DFT results

- TlInTe (Cmc21): MS1 (remark: doubtful: it includes the strain energy of another functional's geometry) energy of mixing from In2Te and Tl2Te in the P63/mmc structure 4.267 meV/atom